DFT results

compound; symmetry; case; functional; remark; result; expt.
GeSi₃C₃Sn; Pm; -; PET-OMAD-S (machine-learned potential); doubtful: it relaxed to a cell whose proportions differ from the given one's by over 8%; bulk modulus 136 GPa; -
CaAl₂C₂ (calcium aluminum carbide); P2/m; (110) face, 10.0 Å slab; RPBE; -; vacuum work function 2.97 eV; -
HoS; Fm-3m; (110) surface, 3.9 Å film; revPBE; -; "spin polarization around the Fermi energy 59.08 %; maximum spin magnetic moment on a single atom 4.784 μ_B"; -
spinel Ni₂GeO₄; -; Sb(Ge) defect, 1 in every 4 substituted; DFT-r2SCAN; -; "total magnetic moment per cell 15.04 μ_B; maximum spin magnetic moment on a single atom 1.634 μ_B"; -
L12 Ni₃Fe; Pm3̄m; -; DFT (LDA); -; "electronic density of states near the Fermi level (within about 0.2 eV) 0.824 states/eV per atom; spin polarization around the Fermi energy -59.79 %; maximum spin magnetic moment on a single atom 2.798 μ_B"; ordered moment 2.97 μB (Cu3Au type (L1_2), for Fe, 298 K, neutron diffraction and magnetization)
rutile VO2; P42/mnm; (100) surface, 4.6 Å film; DFT-PBEsol; doubtful; vacuum work function 5.40 eV; VO2 (P21/c): work function 4.81 eV
Cd₂Zn₃S₅ (cadmium zinc sulfide); Cm; Ga(Cd) defect (site 1 of 2), 1 in every 6 substituted; AM05; doubtful: the moment doesn't fit the electron count, so bands are partly filled on this k-mesh; "total magnetic moment per cell 0.778 μ_B; maximum spin magnetic moment on a single atom 0.226 μ_B"; -
Nb₂MoReS₈ (niobium molybdenum rhenium sulfide); Pmm2; Mo(Nb)× defect (site 1 of 2), 24 atoms per supercell, pure elements as reference; DFT-PBE; doubtful: it includes the strain energy of another functional's geometry; defect formation energy 0.43 eV; -
Ti3MoSi2C6; C2; (100) surface, 14.5 Å film; DFT-r2SCAN; -; "⟨dNN⟩ 1.910 angstrom; height difference between the highest and lowest nuclei in the film 13.01 angstrom; min. internuclear distance 1.812 angstrom"; -
Ta₂NbN₃ (tantalum niobium nitride); P6̄2m; -; DFT-PBEsol; -; E_f -1.37 eV/atom; -
CuAu-ordered Ga₂AsP; -; -; PBEsol+D3; -; Debye temperature ΘD from the average sound velocity 370.2 K; -
In₂Ga₃As₅ (indium gallium arsenide); R3m; (112̄0) face, 6.2 Å slab; DFT-PBEsol; -; "⟨dNN⟩ 2.499 angstrom; height difference between the highest and lowest nuclei in the film 4.891 angstrom; min. internuclear distance 2.425 angstrom"; -